First-principles data

| compound | system | functional | remark | log10 of the rate constant in s⁻¹ from the adsorbed state at 1000 °C |
|---|---|---|---|---|
| clean Si(001)-(2×1) terraces separated by rebonded SB steps | reaction H2O(g) → OH* + H* (dissociative adsorption) at the two atoms of the upper terrace's last dimer (bare Si and bare Si), 4.73 nm² cell | transition-state theory on RPBE//r²SCAN+rVV10 | r2SCAN+rVV10 missed its lab check on barriers; the steps were kept buckled, though a level form with spins is lower in some methods | 11.4 |